1. YF$_3$(010) surface with one added formula unit of YF$_3$, reaction Y* + 3 F* + 2 Sn(acac)2(g) → YF(acac)2(g) + 2 SnF(acac)(g) at the added Y atom (originally bonded to 6 F), 1.66 nm² cell: RPBE//r2SCAN+rVV10 (remark: r2SCAN+rVV10 missed its lab check on which materials etch) energy of the overall reaction per atom removed 0.03 eV
2. CuCl(110) facet, reaction Cu* + Cl* + 2 SMe2(g) → Cu vacancy + CuCl(SMe2)2(g) at a top Cu atom (originally bonded to 3 Cl), 1.60 nm² cell: ωB97M-V//r2SCAN+rVV10 (remark: not checked against measurements; the whole slab distorted, so it may not be the real surface) energy of the overall reaction per atom removed 0.50 eV
3. bulk CrF3 (R-3c), etch reaction CrF3(s) + H(Me2amd)(g) → CrF2(Me2amd)(g) + HF(g) (Me2amd = N,N'-dimethylacetamidinate): RPBE//r2SCAN+rVV10 (remark: only r2SCAN+rVV10 has a lab check's verdict) energy of the overall reaction per atom removed 1.59 eV
4. CaF$_2$(111) facet, reaction Ca* + 2 F* + 2 HI(g) → Ca vacancy + CaI2(g) + 2 HF(g) at a top Ca atom (originally bonded to 7 F), 1.52 nm² cell: r2SCAN+rVV10 (remark: this method missed its lab check on which materials etch) energy of the overall reaction per atom removed 5.95 eV
5. defective α-AlF$_3$(01-12) surface with one AlF$_3$ added as an ad-unit, reaction Al* + 3 F* + 2 H2O(g) → AlF(OH)2(g) + 2 HF(g) at the added Al atom (originally bonded to 5 F), 1.92 nm² cell: rev-vdW-DF2//r2SCAN+rVV10 (remark: r2SCAN+rVV10 missed its lab check on which materials etch) energy of the overall reaction per atom removed 3.76 eV
6. fluorinated (-111)-oriented slab of monoclinic HfO$_2$ with 18.3 × 10¹⁴ fluorine atoms per cm², reaction Hf* + 4 F* + 2 N2H4(g) → Hf vacancy + HfF4(N2H4)2(g) at a top Hf atom (originally bonded to 6 F; already out on the surface, 6.3 Å from its lattice site), in a rebuilt form of the surface, 1.31 nm² cell: RPBE//r2SCAN+rVV10 (remark: not checked against measurements; the surface has many rebuilt forms, and lower ones may exist; the surface is metastable, as it has a lower form) energy of the overall reaction per atom removed -0.42 eV
7. MgF$_2$(110) facet, reaction Mg* + 2 F* + Htfac(g) → Mg vacancy + MgF(tfac)(g) + HF(g) (tfac = trifluoroacetylacetonate) at a top Mg atom (originally bonded to 5 F), 1.58 nm² cell: HSE06-D3(BJ)//r2SCAN+rVV10 (remark: r2SCAN+rVV10 missed its lab check on which materials etch) energy of the overall reaction per atom removed 5.06 eV
8. bulk La$_2$O$_3$ crystal (P-3m1), etch reaction 1/2 La2O3(s) + 3 HCl(g) + 2 pyridine(g) → LaCl3(py)2(g) + 1.5 H2O(g) (py = pyridine): RPBE//r2SCAN+rVV10 (remark: only r2SCAN+rVV10 has a lab check's verdict) energy of the overall reaction per atom removed -2.31 eV
9. BaF$_2$(111) facet, reaction Ba* + 2 F* + 2 SiCl4(g) → Ba vacancy + BaCl2(g) + 2 SiFCl3(g) at a top Ba atom (originally bonded to 7 F), 1.48 nm² cell: ωB97M-V//r2SCAN+rVV10 (remark: r2SCAN+rVV10 missed its lab check on which materials etch) energy of the overall reaction per atom removed 4.60 eV
10. bulk PbF$_2$ crystal (Fm-3m), etch reaction PbF2(s) + CO(g) → PbF2(CO)(g): ωB97M-V//r2SCAN+rVV10 (remark: only r2SCAN+rVV10 has a lab check's verdict) energy of the overall reaction per atom removed 2.34 eV
11. bulk ZrF4 (C2/c), etch reaction ZrF4(s) + NMe3(g) → ZrF4(NMe3)(g): RPBE//r2SCAN+rVV10 (remark: only r2SCAN+rVV10 has a lab check's verdict) energy of the overall reaction per atom removed -0.20 eV
12. bulk ZnF$_2$ crystal (P42/mnm), etch reaction ZnF2(s) + 2 Hdmae(g) → Zn(dmae)2(g) + 2 HF(g) (dmae = 2-dimethylaminoethoxide): ωB97M-V//r2SCAN+rVV10 (remark: only r2SCAN+rVV10 has a lab check's verdict) energy of the overall reaction per atom removed 2.37 eV